First-principles data

According to HSE06 on r2SCAN geometries, an O atom (bonded to 4 In and 1 Zn at 2.24 to 2.38 Å) in In-Ga-Zn oxide (amorphous, 3:1:1 metal atomic ratio) (undefected host, quenched structure no. 3) (remark: such values missed their lab check; a learned potential made the glass) has a ¹⁷O quadrupolar coupling constant C_Q of -3.06 MHz.

According to HSE06 on r2SCAN geometries, an O atom (bonded to 1 Ga and 2 Zn; 2.98 Å from the defect) at an O vacancy holding one H (charge +1; as H on metal; the missing O was bonded to 2 Ga and 1 Zn; nearest metals Ga at 1.8 Å, Ga at 2.1 Å, Ga at 3.2 Å, Zn at 3.4 Å and Zn at 3.4 Å) in In-Ga-Zn oxide (amorphous, 1:1:2 metal atomic ratio) (remark: such values missed their lab check; a learned potential made the glass; includes a lasting rearrangement of the glass; the sign means little, as η is near 1) has a ¹⁷O quadrupolar coupling constant C_Q of -4.58 MHz.

At the r2SCAN with semicore states level, an O atom (bonded to 1 In, 1 Ga and 1 Zn at 1.82 to 2.12 Å) in amorphous In-Ga-Zn oxide (In:Ga:Zn = 5:1:6) (defect-free, quenched sample 4) (remark: such values missed their lab check; a learned potential made the glass) shows a ¹⁷O quadrupolar coupling constant C_Q of 4.89 MHz.

According to LAK on r2SCAN geometries, an O atom (bonded to 1 Ga and 3 Zn; 3.59 Å from the defect) at an O vacancy (charge 0; the missing O was bonded to 1 In, 1 Ga and 2 Zn; nearest metals Ga at 1.7 Å, Zn at 1.7 Å, Zn at 1.9 Å, In at 2.8 Å and Ga at 3.5 Å) in amorphous In-Ga-Zn oxide (In:Ga:Zn = 1:3:6) (remark: such values missed their lab check; a learned potential made the glass) has a ¹⁷O quadrupolar coupling constant C_Q of 3.89 MHz.

At the HSE06 on r2SCAN geometries level, an O atom (bonded to 1 In and 2 Zn; 2.95 Å from the defect) at an O vacancy (charge +2; the missing O was bonded to 1 Ga and 2 Zn; nearest metals Ga at 2.5 Å, Zn at 2.8 Å, Zn at 2.9 Å, In at 3.0 Å and Ga at 3.7 Å) in a-InGaZnO₄ (low density, 4.75 g/cc) (remark: such values missed their lab check; a learned potential made the glass) shows a ¹⁷O quadrupolar coupling constant C_Q of 5.80 MHz.

At the LAK on r2SCAN geometries level, an O atom (bonded to 3 In and 1 Zn; 3.50 Å from the defect) at an O vacancy (charge +2; the missing O was bonded to 2 In, 1 Ga and 1 Zn; nearest metals Zn at 2.2 Å, Ga at 2.4 Å, In at 2.4 Å, In at 2.6 Å and Zn at 3.5 Å) in In-Ga-Zn oxide (amorphous, 2:1:1 metal atomic ratio) (remark: such values missed their lab check; a learned potential made the glass; the sign means little, as η is near 1) shows a ¹⁷O quadrupolar coupling constant C_Q of 1.53 MHz.

According to HSE06 on r2SCAN geometries, an O atom (bonded to 3 Ga at 1.83 to 2.04 Å) in a-Ga₂O₃ (undefected host, quenched structure no. 3) (remark: such values missed their lab check; a learned potential made the glass) has a ¹⁷O quadrupolar coupling constant C_Q of 6.10 MHz.

At the r2SCAN level, an O atom (bonded to 1 In and 2 Ga; 2.96 Å from the defect) at an O vacancy holding one H (charge -1; as H on metal; the missing O was bonded to 1 In, 1 Ga and 1 Zn; nearest metals Ga at 1.9 Å, Zn at 1.9 Å, In at 2.2 Å, In at 3.5 Å and Ga at 3.5 Å) in In-Ga-Zn oxide (amorphous, 2:1:2 metal atomic ratio) (remark: such values missed their lab check; a learned potential made the glass; it may ionize in a larger cell; metals trap two of the electrons, and in HSE06 such forms are almost never as stable as charge +1) shows a ¹⁷O quadrupolar coupling constant C_Q of -3.38 MHz and a quadrupolar asymmetry of 0.51.

At the r2SCAN level, an O atom (bonded to 1 In, 1 Ga and 2 Zn; to 1 In, 1 Ga and 1 Zn without the defect; 2.76 Å from the defect) at interstitial H (charge -1; as H on metal; nearest metals Zn at 1.7 Å, In at 2.0 Å, Zn at 2.4 Å, Zn at 3.1 Å and Ga at 3.3 Å) in In-Ga-Zn oxide (amorphous, 1:1:4 metal atomic ratio) (remark: such values missed their lab check; a learned potential made the glass; usually not the lowest form at this charge) shows a ¹⁷O quadrupolar coupling constant C_Q of 4.17 MHz and a quadrupolar asymmetry of 0.75.

According to r2SCAN, an O atom (bonded to 4 In at 2.09 to 2.54 Å) in amorphous In-Ga-Zn oxide (In:Ga:Zn = 3:1:2) (defect-free, quenched sample 7) (remark: such values missed their lab check; a learned potential made the glass; the sign means little, as η is near 1) has a ¹⁷O quadrupolar coupling constant C_Q of -2.86 MHz and a quadrupolar asymmetry of 0.95.

According to r2SCAN, an O atom (bonded to 3 In and 1 Ga; 2.88 Å from the defect) at interstitial H (charge -1; as H on metal; nearest metals In at 1.8 Å, In at 2.0 Å, In at 2.9 Å, In at 3.0 Å and Ga at 3.0 Å) in amorphous In-Ga-Zn oxide (In:Ga:Zn = 4:1:1) (remark: such values missed their lab check; a learned potential made the glass; usually not the lowest form at this charge) has a ¹⁷O quadrupolar coupling constant C_Q of 2.75 MHz and a quadrupolar asymmetry of 0.87.

According to r2SCAN with semicore states, an O atom (bonded to 2 In and 1 Zn at 1.90 to 2.08 Å) in In-Ga-Zn oxide (amorphous, 4:2:3 metal atomic ratio) (undefected host, quenched structure no. 6) (remark: such values missed their lab check; a learned potential made the glass) has a ¹⁷O quadrupolar coupling constant C_Q of 5.94 MHz.

At the HSE06 on r2SCAN geometries level, an O atom (bonded to 3 Ga and 1 Zn; 3.24 Å from the defect) at interstitial H (charge +1; as a hydroxyl; nearest metals Ga at 2.4 Å, In at 2.4 Å, Zn at 2.5 Å, Ga at 2.6 Å and Ga at 2.9 Å) in In-Ga-Zn oxide (amorphous, 2:3:1 metal atomic ratio) (remark: such values missed their lab check; a learned potential made the glass) shows a ¹⁷O quadrupolar coupling constant C_Q of 2.41 MHz.

At the LAK on r2SCAN geometries level, an O atom (bonded to 1 In, 2 Ga and 1 Zn at 1.86 to 2.37 Å) in In-Ga-Zn oxide (amorphous, 1:2:1 metal atomic ratio) (undefected host, quenched structure no. 3) (remark: such values missed their lab check; a learned potential made the glass) shows a ¹⁷O quadrupolar coupling constant C_Q of 4.06 MHz.

According to r2SCAN, an O atom (bonded to 1 In and 3 Zn; 3.98 Å from the defect) at interstitial H (charge -1; as a hydroxyl; nearest metals Zn at 2.4 Å, Zn at 2.4 Å, Zn at 2.6 Å, Zn at 2.8 Å and Zn at 2.9 Å) in amorphous In-Zn-O with In:Zn = 1:5 (remark: such values missed their lab check; a learned potential made the glass; it may ionize in a larger cell; metals trap two of the electrons, and in HSE06 such forms are almost never as stable as charge +1; includes a lasting rearrangement of the glass) has a ¹⁷O quadrupolar coupling constant C_Q of -1.64 MHz and a quadrupolar asymmetry of 0.33.

According to r2SCAN with semicore states, an O atom (bonded to 2 In and 1 Ga at 1.85 to 2.15 Å) in In-Ga-Zn oxide (amorphous, 10:1:1 metal atomic ratio) (undefected host, quenched structure no. 4) (remark: such values missed their lab check; a learned potential made the glass) has a ¹⁷O quadrupolar coupling constant C_Q of 4.61 MHz.

According to LAK on r2SCAN geometries, an O atom (bonded to 2 In and 2 Zn; 3.40 Å from the defect) at an O vacancy (charge 0; the missing O was bonded to 2 In and 3 Zn; nearest metals Zn at 1.7 Å, In at 2.0 Å, Zn at 2.2 Å, Zn at 2.6 Å and In at 2.6 Å) in amorphous In-Zn-O with In:Zn = 1:1 (remark: such values missed their lab check; a learned potential made the glass) has a ¹⁷O quadrupolar coupling constant C_Q of -2.11 MHz.

At the HSE06 on r2SCAN geometries level, an O atom (bonded to 1 In and 2 Ga; 3.30 Å from the defect) at an O vacancy holding one H (charge -1; as H on metal; the missing O was bonded to 2 In and 1 Ga; nearest metals In at 1.4 Å, In at 1.9 Å, Ga at 2.2 Å, In at 3.4 Å and In at 3.4 Å) in amorphous In-Ga oxide (In:Ga = 2:1) (remark: such values missed their lab check; a learned potential made the glass; metals trap two of the electrons, and in HSE06 such forms are almost never as stable as charge +1) shows a ¹⁷O quadrupolar coupling constant C_Q of 5.28 MHz.

According to LAK on r2SCAN geometries, an O atom (bonded to 1 In and 3 Zn; 2.31 Å from the defect) at interstitial H (charge +1; as a hydroxyl; nearest metals Zn at 2.4 Å, Zn at 2.4 Å, Zn at 2.5 Å, Zn at 2.9 Å and Zn at 2.9 Å) in amorphous In-Zn-O with In:Zn = 1:3 (remark: such values missed their lab check; a learned potential made the glass) has a ¹⁷O quadrupolar coupling constant C_Q of 2.60 MHz.

At the LAK on r2SCAN geometries level, an O atom (bonded to 2 Ga and 1 Zn; 3.54 Å from the defect) at an O vacancy (charge 0; the missing O was bonded to 2 Ga and 1 Zn; nearest metals Ga at 1.5 Å, Ga at 1.8 Å, Zn at 2.7 Å, Ga at 3.4 Å and Zn at 3.5 Å) in In-Ga-Zn oxide (amorphous, 1:3:2 metal atomic ratio) (remark: such values missed their lab check; a learned potential made the glass) shows a ¹⁷O quadrupolar coupling constant C_Q of 4.25 MHz.

At the HSE06 on r2SCAN geometries level, an O atom (bonded to 3 Ga; 3.28 Å from the defect) at interstitial H (charge -1; as a hydroxyl; nearest metals In at 2.4 Å, Ga at 2.5 Å, In at 2.5 Å, In at 2.7 Å and Ga at 3.0 Å) in amorphous In-Ga-O with In:Ga = 1:1 (remark: such values missed their lab check; a learned potential made the glass; metals trap two of the electrons, and in HSE06 such forms are almost never as stable as charge +1; includes a lasting rearrangement of the glass) shows a ¹⁷O quadrupolar coupling constant C_Q of 5.67 MHz.

At the r2SCAN level, an O atom (bonded to 4 In at 2.10 to 2.22 Å) in a-In₂O₃ (undefected host, quenched structure no. 3) (remark: such values missed their lab check; a learned potential made the glass) shows a ¹⁷O quadrupolar coupling constant C_Q of 1.93 MHz and a quadrupolar asymmetry of 0.13.

At the LAK on r2SCAN geometries level, an O atom (bonded to 2 Ga and 1 Zn; 3.84 Å from the defect) at an O vacancy holding two H (charge 0; as two H on metals; the missing O was bonded to 2 Ga and 1 Zn; nearest metals Ga at 1.8 Å, Zn at 1.9 Å, Ga at 2.2 Å, Zn at 3.2 Å and Ga at 3.2 Å) in amorphous Ga-Zn oxide (Ga:Zn = 1:1) (remark: such values missed their lab check; a learned potential made the glass; the sign means little, as η is near 1) shows a ¹⁷O quadrupolar coupling constant C_Q of -3.21 MHz.

At the LAK on r2SCAN geometries level, an O atom (bonded to 1 In and 3 Ga; to 1 In and 2 Ga without the defect; 2.47 Å from the defect) at interstitial H (charge -1; as H on metal; nearest metals In at 1.9 Å, In at 1.9 Å, Ga at 2.7 Å, Ga at 2.8 Å and Ga at 3.3 Å) in amorphous In-Ga-O with In:Ga = 1:2 (remark: such values missed their lab check; a learned potential made the glass; usually not the lowest form at this charge) shows a ¹⁷O quadrupolar coupling constant C_Q of 2.54 MHz.

At the LAK on r2SCAN geometries level, an O atom (bonded to 2 In and 1 Zn at 1.95 to 2.13 Å) in amorphous In-Zn oxide (In:Zn = 1:2) (defect-free, quenched sample 1) (remark: such values missed their lab check; a learned potential made the glass) shows a ¹⁷O quadrupolar coupling constant C_Q of 3.64 MHz.

At the HSE06 on r2SCAN geometries level, an O atom (bonded to 3 In; 3.00 Å from the defect) at an O vacancy holding one H (charge -1; as H on metal; the missing O was bonded to 2 In and 1 Ga; nearest metals In at 2.0 Å, In at 2.0 Å, In at 3.4 Å, In at 3.4 Å and In at 3.5 Å) in amorphous In-Ga oxide (In:Ga = 3:1) (remark: such values missed their lab check; a learned potential made the glass; metals trap two of the electrons, and in HSE06 such forms are almost never as stable as charge +1) shows a ¹⁷O quadrupolar coupling constant C_Q of 4.23 MHz.

According to r2SCAN, an O atom (bonded to 2 In and 2 Zn; 2.80 Å from the defect) at an O vacancy (charge 0; the missing O was bonded to 2 In and 2 Zn; nearest metals In at 1.7 Å, Zn at 2.2 Å, In at 2.4 Å, Zn at 2.6 Å and Zn at 3.3 Å) in amorphous In-Zn oxide (In:Zn = 2:1) (remark: such values missed their lab check; a learned potential made the glass) has a ¹⁷O quadrupolar coupling constant C_Q of -2.57 MHz and a quadrupolar asymmetry of 0.49.

At the r2SCAN level, an O atom (bonded to 3 In and 1 Zn; 3.33 Å from the defect) at an O vacancy (charge +2; the missing O was bonded to 2 In and 2 Zn; nearest metals Zn at 2.5 Å, Zn at 2.5 Å, In at 2.5 Å, In at 3.0 Å and Zn at 3.1 Å) in In-Ga-Zn oxide (amorphous, 2:1:3 metal atomic ratio) (remark: such values missed their lab check; a learned potential made the glass) shows a ¹⁷O quadrupolar coupling constant C_Q of 2.76 MHz and a quadrupolar asymmetry of 0.46.